First-principles data

[DFT (r2SCAN)] LuNi2In [Fm-3m, cubic]: magnetic moment = 0.00 μB/atom
[hybrid DFT (HSE06)] Rb3Cu2Cl7 [Ccce, orthorhombic]: magnetic moment = 0.00 μB/atom
[optB86b-vdW] SbICl8 [Cm, monoclinic]: magnetic moment = 0.00 μB/atom
[DFT (r2SCAN)] La2Rh3Ir3B4 [P6/mmm]: magnetic moment = 0.00 μB/atom
[DFT (r2SCAN)] K4MnN3 [P-1, triclinic]: magnetic moment = 0.00 μB/atom
[hybrid DFT (HSE06)] CaMn2Sb2 [P-3m1, trigonal]: magnetic moment = 0.00 μB/atom
[r²SCANh] Pb2LuSbO6 [P21/c]: magnetic moment = 0.00 μB/atom
[DFT (r2SCAN)] KAlS2 [P-43m]: magnetic moment = 0.00 μB/atom
[r²SCAN+U] Mg2MnO3 [P-3m1, trigonal]: magnetic moment = 0.00 μB/atom
[DFT-PBE] Na3CrO7 [Cmm2, orthorhombic]: magnetic moment = 0.00 μB/atom
[DFT-PBE] CeEuAl2O6 [P4/mmm, tetragonal]: magnetic moment = 0.70 μB/atom
[r²SCAN+U] Ba6Ni5O16 [Cm, monoclinic] (remark: the magnetic order is undecided): magnetic moment = 0.15 μB/atom
[DFT-PBE] Ba2LuBiO6 [C2/m, monoclinic]: magnetic moment = 0.00 μB/atom
[DFT-PBE] BaSmCuS3 [Cmcm, orthorhombic] (remark: 4f moments left out): magnetic moment = 0.00 μB/atom
[r²SCAN+U] NiTcO3 [R32, rhombohedral]: magnetic moment = 0.00 μB/atom
[DFT (r2SCAN)] Li2TcO3 [C2/c]: magnetic moment = 0.00 μB/atom
[r²SCAN+rVV10] Na2GeN2 [C2/c, monoclinic]: magnetic moment = 0.00 μB/atom
[DFT (r2SCAN)] L21 Fe2TaGa: magnetic moment = 0.00 μB/atom
[DFT (r2SCAN)] Ac2NiH6 [P2_1/m, monoclinic]: magnetic moment = 0.00 μB/atom
[DFT-PBE] CuBe3 [P63/mmc]: magnetic moment = 0.00 μB/atom
[r²SCAN+rVV10] Cs2HfTe6 [R32, rhombohedral]: magnetic moment = 0.00 μB/atom
[HSEsol] NaBaP [P6_3/mmc, hexagonal]: magnetic moment = 0.00 μB/atom
[DFT-PBE] zinc-blende cadmium telluride [F-43m, cubic]: magnetic moment = 0.00 μB/atom
[DFT (r2SCAN)] Y2CuGeBi [P6_3/mmc, hexagonal]: magnetic moment = 0.00 μB/atom